Computed values

ThPdAg in I4/mmm by GGA-PBE => lowest intraband plasma frequency over all polarization directions 3.47 eV, intraband plasma frequency maximised over crystal directions 3.55 eV, RMS Fermi velocity v_F,rms 3.52 10⁵ m/s, ρλ product 15.3 10⁻¹⁶ Ω m², minimum ρλ over the transport axes 14.8 10⁻¹⁶ Ω m², ρλ along the worst axis 16.3 10⁻¹⁶ Ω m²
Ni2Po2Br in R-3m by r²SCAN => lowest intraband plasma frequency over all polarization directions 1.32 eV, intraband plasma frequency maximised over crystal directions 4.20 eV, RMS Fermi velocity v_F,rms 5.14 10⁵ m/s, ρλ product 20.9 10⁻¹⁶ Ω m², minimum ρλ over the transport axes 14.7 10⁻¹⁶ Ω m², ρλ along the worst axis 132.4 10⁻¹⁶ Ω m²
LuRuIr2B4 in P21/m by GGA-PBEsol => lowest intraband plasma frequency over all polarization directions 1.29 eV, intraband plasma frequency maximised over crystal directions 2.93 eV, RMS Fermi velocity v_F,rms 2.90 10⁵ m/s, ρλ product 37.4 10⁻¹⁶ Ω m², minimum ρλ over the transport axes 18.2 10⁻¹⁶ Ω m², ρλ along the worst axis 93.9 10⁻¹⁶ Ω m²
D022 TaAl3 in I4/mmm by r²SCAN => lowest intraband plasma frequency over all polarization directions 1.78 eV, intraband plasma frequency maximised over crystal directions 1.78 eV, RMS Fermi velocity v_F,rms 3.27 10⁵ m/s, ρλ product 60.5 10⁻¹⁶ Ω m², minimum ρλ over the transport axes 54.8 10⁻¹⁶ Ω m², ρλ along the worst axis 63.8 10⁻¹⁶ Ω m²
SrYS2 in P4/nmm by GGA-PBE => lowest intraband plasma frequency over all polarization directions 1.05 eV, intraband plasma frequency maximised over crystal directions 4.44 eV, RMS Fermi velocity v_F,rms 6.80 10⁵ m/s, ρλ product 25.8 10⁻¹⁶ Ω m², minimum ρλ over the transport axes 17.9 10⁻¹⁶ Ω m², ρλ along the worst axis 224.1 10⁻¹⁶ Ω m²
Zr3Mo3Si2P in P-62m by GGA-PBE => lowest intraband plasma frequency over all polarization directions 2.09 eV, intraband plasma frequency maximised over crystal directions 3.71 eV, RMS Fermi velocity v_F,rms 2.24 10⁵ m/s, ρλ product 15.4 10⁻¹⁶ Ω m², minimum ρλ over the transport axes 8.5 10⁻¹⁶ Ω m², ρλ along the worst axis 25.9 10⁻¹⁶ Ω m²
Li5Pt4 in P-3m1 by GGA-PBEsol => lowest intraband plasma frequency over all polarization directions 2.38 eV, intraband plasma frequency maximised over crystal directions 7.65 eV, RMS Fermi velocity v_F,rms 8.43 10⁵ m/s, ρλ product 10.6 10⁻¹⁶ Ω m², minimum ρλ over the transport axes 7.5 10⁻¹⁶ Ω m², ρλ along the worst axis 58.7 10⁻¹⁶ Ω m²
NaTc3O9 in P-3m1 by GGA-PBEsol => lowest intraband plasma frequency over all polarization directions 5.08 eV, intraband plasma frequency maximised over crystal directions 5.43 eV, RMS Fermi velocity v_F,rms 6.95 10⁵ m/s, ρλ product 12.3 10⁻¹⁶ Ω m², minimum ρλ over the transport axes 11.7 10⁻¹⁶ Ω m², ρλ along the worst axis 13.4 10⁻¹⁶ Ω m²
YCu2Si2 in I4/mmm by r²SCAN+rVV10 => lowest intraband plasma frequency over all polarization directions 5.03 eV, intraband plasma frequency maximised over crystal directions 5.08 eV, RMS Fermi velocity v_F,rms 8.03 10⁵ m/s, ρλ product 15.9 10⁻¹⁶ Ω m², minimum ρλ over the transport axes 14.1 10⁻¹⁶ Ω m², ρλ along the worst axis 16.9 10⁻¹⁶ Ω m²
Pt3InH in Pm-3m by r²SCAN => lowest intraband plasma frequency over all polarization directions 1.68 eV, intraband plasma frequency maximised over crystal directions 1.68 eV, RMS Fermi velocity v_F,rms 2.82 10⁵ m/s, ρλ product 57.2 10⁻¹⁶ Ω m², minimum ρλ over the transport axes 57.2 10⁻¹⁶ Ω m², ρλ along the worst axis 57.2 10⁻¹⁶ Ω m²
Cs2Au2Cd in Immm by r²SCAN => lowest intraband plasma frequency over all polarization directions 1.83 eV, intraband plasma frequency maximised over crystal directions 4.71 eV, RMS Fermi velocity v_F,rms 6.54 10⁵ m/s, ρλ product 23.1 10⁻¹⁶ Ω m², minimum ρλ over the transport axes 17.8 10⁻¹⁶ Ω m², ρλ along the worst axis 57.5 10⁻¹⁶ Ω m²
Ti2Ga in P63/mmc by r²SCAN => lowest intraband plasma frequency over all polarization directions 2.59 eV, intraband plasma frequency maximised over crystal directions 4.33 eV, RMS Fermi velocity v_F,rms 2.57 10⁵ m/s, ρλ product 12.5 10⁻¹⁶ Ω m², minimum ρλ over the transport axes 7.6 10⁻¹⁶ Ω m², ρλ along the worst axis 18.7 10⁻¹⁶ Ω m²
CaY2Te3 in Immm by r²SCAN+rVV10 => lowest intraband plasma frequency over all polarization directions 3.64 eV, intraband plasma frequency maximised over crystal directions 4.72 eV, RMS Fermi velocity v_F,rms 6.94 10⁵ m/s, ρλ product 18.7 10⁻¹⁶ Ω m², minimum ρλ over the transport axes 16.5 10⁻¹⁶ Ω m², ρλ along the worst axis 24.4 10⁻¹⁶ Ω m²
CaCu2Si2 in I4/mmm by r²SCAN => lowest intraband plasma frequency over all polarization directions 5.58 eV, intraband plasma frequency maximised over crystal directions 6.66 eV, RMS Fermi velocity v_F,rms 8.73 10⁵ m/s, ρλ product 12.3 10⁻¹⁶ Ω m², minimum ρλ over the transport axes 9.9 10⁻¹⁶ Ω m², ρλ along the worst axis 13.9 10⁻¹⁶ Ω m²
NiAlSi2 in P3m1 by r²SCAN => lowest intraband plasma frequency over all polarization directions 0.14 eV, intraband plasma frequency maximised over crystal directions 5.11 eV, RMS Fermi velocity v_F,rms 6.41 10⁵ m/s, ρλ product 19.5 10⁻¹⁶ Ω m², minimum ρλ over the transport axes 13.0 10⁻¹⁶ Ω m², degree of current spin polarization (negative when minority-spin dominated) 0.0 %
La2ZnSb4 in P-4m2 by GGA-PBE => lowest intraband plasma frequency over all polarization directions 1.93 eV, intraband plasma frequency maximised over crystal directions 5.18 eV, RMS Fermi velocity v_F,rms 7.63 10⁵ m/s, ρλ product 22.6 10⁻¹⁶ Ω m², minimum ρλ over the transport axes 17.1 10⁻¹⁶ Ω m², ρλ along the worst axis 62.1 10⁻¹⁶ Ω m²